When orthorhombic ordered Si$_{0.5}$Ge$_{0.125}$Sn$_{0.375}$ (space group Cmm2, no. 35) (+4.5% (001) biaxial strain) is calculated with PET-MAD-S 1.6 (machine-learned potential), the volume is 26.8 Å³/atom.
We ran PBEsol on monoclinic Ca$_2$HfZrAs$_4$ (space group P2/m, no. 10) and found that its volume is 22.1 Å³/atom.
When monoclinic ordered In₀.₂₅Ga₀.₂₅Al₀.₅P (space group Cm) (-1.5% (001) biaxial strain) is calculated with MACE-MPA-0+D3(BJ) (machine-learned potential), the volume is 21.2 Å³/atom.
We ran PBEsol on tetragonal BeAl$_2$SiN$_4$ (space group I$\bar{4}$2m, no. 121) and found that its volume is 9.4 Å³/atom.
We ran LDA on L12 PtAu$_3$ and found that its volume is 16.2 Å³/atom.
We ran mBEEF on trigonal CaMg$_5$P$_4$ (space group P$\bar{3}$m1, no. 164) and found that its volume is 20.3 Å³/atom.
When Li4OBr2 (space group I4/mmm) (+0.75% uniaxial strain along [110]) is calculated with HSE06, the volume is 15.1 Å³/atom.
When tetragonal SrNbNO$_2$ (space group P4mm, no. 99) is calculated with PBEsol, the volume is 13.6 Å³/atom.